Calculations on a film, in (100) orientation, of Al3Ti2 (roughly 8 Å in thickness, a {110} face of the cubic parent, outermost aluminum substituted with silicon) with HISS yield a theoretical E_gap of 0.00 eV.

Calculations on a neutral Ir-on-Zn antisite in YIrZn4 in F-43m (24-atom cell, from the pure elements) with HSE06 hybrid DFT (remark: doubtful: it includes the strain energy of another functional's geometry) yield a formation energy of 0.88 eV.

Calculations on Y substituting for W in D019 WIr3 in P63/mmc (16.7% Y) with r2SCAN meta-GGA yield an average DOS within approximately ±0.4 eV of the Fermi level of 0.455 states/eV per atom.

With LAK, we obtain for a neutral vacancy on the N sublattice (next to 1 Al) in Al3In3N4P2 in P1 (vs. pure elements, 24 atoms/cell) (remark: doubtful: it includes the strain energy of another functional's geometry) a formation energy of 2.82 eV.

Calculations on the (100) surface of UBN in Cmcm (film 5.3 angstroms in thickness) with r2SCAN meta-GGA yield an average DOS within approximately ±0.2 eV of the Fermi level of 1.428 states/eV per atom.

With HSE06 hybrid DFT, we obtain for MoBaSbO6 in P312 an average DOS within approximately ±0.4 eV of the Fermi level of 0.200 states/eV per atom.

With BEEF-vdW, we obtain for Co on the Cr site in elpasolite CrNaK2F6 (1 of 4 replaced) (remark: doubtful: the moment doesn't fit the electron count, so bands are partly filled on this k-mesh) a M_tot per cell of 12.59 Bohr magnetons and a maximum spin magnetic moment on a single atom of 3.042 Bohr magnetons.

Calculations on a neutral vacancy on the N sublattice in InTi3N2 in P63/mmc (vs. pure elements, 48 atoms/cell) with DFT (PBEsol) yield a formation energy of 3.78 eV.

With rVV10, we obtain for an isolated sheet of TaZr3Se8 in R-3m (1 ML) an average DOS within approximately ±0.2 eV of the Fermi level of 0.381 states/eV per atom.

Calculations on Ge6TeSe3S2 in P1 with PET-MAD-S 1.6 (machine-learned potential) (remark: doubtful: it relaxed to a cell whose proportions differ from the given one's by over 8%) yield an incompressibility of 23 GPa.

Calculations on a neutral vacancy on the Zr sublattice (14-fold site) in GaRu4Zr3 in R-3m (supercell size: 32 atoms) with r2SCAN meta-GGA yield an average DOS within approximately ±0.4 eV of the Fermi level of 0.504 states/eV per atom.

With HSE06 hybrid DFT, we obtain for Ga4Si2TeSe in I-4 a Debye temperature from elastic wave velocities of 321.1 K.

Calculations on Cd2SeTe in I-42d with DD-RSH-CAM yield a theoretical widest band gap in the vicinity of the Fermi level of 1.468 eV and a theoretical energy gap between occupied and unoccupied states of 1.468 eV.

Calculations on the (010) surface of Nb2Fe2O7 in C2/m (film 12.1 angstroms in thickness) with r2SCAN meta-GGA yield an electron affinity χ of 4.11 eV.

Calculations on BaCaP2 in P-6m2 with BEEF-vdW yield an incompressibility of 43 GPa.

With DFT (PBEsol), we obtain for SnBiSe3 in P21/m an atomic volume of 28.2 Å3/atom.